Calculated properties

ωB97X-D3(BJ) run on gaseous SOBr2, name: thionyl bromide finished: zero-point energy = 0.175 eV
ωB97X-D3(BJ) run on gaseous NF2Br⁺, doublet, cation of: bromodifluoroamine finished: zero-point energy = 0.261 eV
ωB97X-D3(BJ) run on gaseous AlHMe2⁺, doublet, cation of: hydridodimethylaluminium (DMAH) finished: zero-point energy = 2.055 eV
ωB97X-D3(BJ) run on gaseous Si3Cl8⁺, doublet, cation of: octachlorotrisilane finished: zero-point energy = 0.469 eV